DFT results

orthorhombic La₃InGa (space group #69) / LAK / average DOS within approximately ±0.4 eV of the Fermi level 0.764 states/eV per atom
rhombohedral Cr₂ZnC(11-20) slab (space group #166), 8.4-Å-thick slab / LDA / electron work function 3.9 eV
monoclinic Mn₂NiPtS₄O₁₆ (space group #12) / HSE / max. atomic spin moment m_s 4.550 Bohr magnetons
monoclinic KAuCdS₂(010) slab (space group #13), 21.4-Å-thick slab / SCAN+rVV10 / conduction band minimum below the vacuum level 2.7 eV
tetragonal SrCu₂B₂O₆ (space group #140), Ag_Cu, substituted fraction x = 1/8 / r²SCAN (remark: not the ground state) / net μ_spin per cell 6 Bohr magnetons / max. atomic spin moment m_s 0.670 Bohr magnetons
CuAl2-type iron digermanide, Sb_Fe, substituted fraction x = 1/8 / HSE (remark: doubtful: it includes the strain energy of another functional's geometry) / substitution energy 2.3 eV
pyrite-type iron(II) fluoride, v_F (q = 0), 24-atom supercell / GGA-PBEsol / net μ_spin per cell 31 Bohr magnetons / max. atomic spin moment m_s 3.496 Bohr magnetons
Mg2Rh3In (space group Cmmm), (100) surface, 11.0 Å film / HSEsol (remark: doubtful: it includes the strain energy of another functional's geometry) / surface energy γ 1.9 J/m2
V5B2P (space group I4/mcm), neutral P vacancy, 32-atom cell / MGGAC / average DOS within approximately ±0.4 eV of the Fermi level 0.481 states/eV per atom
tetragonal ZrGe₅N₈ (space group #82), v_Ge (q = 0) (site 2 of 2), vs. pure elements, 28 atoms/cell / r²SCAN (remark: doubtful: the cell, or its vacuum, may be too small for this result) / E_f 6.2 eV
CdZn4Te5 (space group I-4), (100) surface, 4.9 Å film / HISS+SOC / computed minimum direct energy gap 2.899 eV
L12 TiPd3 (space group Pm-3m), Sc substituting for Ti, 25% Sc / GGA-PBEsol (remark: doubtful: the average over energy may be far from the value at the Fermi level itself, and can even change the other way) / average DOS within approximately ±0.4 eV of the Fermi level 0.304 states/eV per atom